| Formula | Symmetry | Case | Method | Remark | Result | experiment |
|---|---|---|---|---|---|---|
| Ta2NbSi6 | C222, No. 21 | - | HSE06 | - | density of states within about 0.2 eV of the Fermi level 0.265 states/eV per atom | - |
| Ba4SrAu2S7O | Cm, No. 8 | - | RS-DDH | - | computed band gap 1.41 eV | - |
| GaAlNP | P3m1, No. 156 | uniaxial [11-20] strain of -0.75% | PBEsol | - | lowest optical phonon at the zone centre (negative if imaginary) 65.52 cm⁻¹ | - |
| LaPtGe3 | I4mm, No. 107 | - | HSE06 | - | computed band gap 0.00 eV | - |
| SrAgAsO4 | Cmcm, No. 63 | - | r2SCAN | - | energy of formation -1.81 eV/atom | - |
| SrHOBr | P63mc, No. 186 | with the lattice vectors of SrHOCl | LDA | - | computed smallest direct gap 4.496 eV | - |
| GaAs | - | - | HSE06 | - | computed band gap 1.39 eV | band gap 1.42 eV (sphalerite, 298 K) |
| ordered CdIn0.5Ga1.5O4 | R-3m, No. 166 | - | PBEsol | - | energy of formation -1.65 eV/atom | - |
| ZrNbW4 | F-43m, No. 216 | - | PBEsol | without LO-TO splitting | top optical phonon 285 cm-1 | - |
| InVO2 | R-3m, No. 166 | [0001], [1-100] shear strain component = +3% | HSE06 | - | computed band gap 0.00 eV | - |
| La3Tl2Al | C2/m, No. 12 | - | r2SCAN | - | density of states within about 0.4 eV of the Fermi level 0.684 states/eV per atom; highest zone-centre vibration of the computed cell 200.9 cm⁻¹ | - |
| Ag3SbS2Te2 | C2, No. 5 | - | r2SCAN | - | mean distance from Te to its 4 nearest neighbours 2.794 Å | - |